DFT results

| compound | symmetry | system | functional | remark | result |
|---|---|---|---|---|---|
| PdSi2 | Fm-3m | on the lattice of PdAl2 | MVS | - | DOS within ~0.2 eV of EF 0.293 states/eV per atom; Fermi velocity averaged over the Fermi surface 8.410 10⁵ m/s |
| LiCuGa2Se3S | Cm | - | DFT-r2SCAN | - | average volume per atom 21.4 A^3/atom |
| La2InGa3Al4 | Amm2 | +0.8% uniaxial strain along [001] | HSE12s | - | average volume per atom 21.5 A^3/atom |
| LiBiTi2O6 | P4mm | - | DFT-r2SCAN | doubtful: two programs disagree under PBEsol | lattice parameter c 4.521 Å |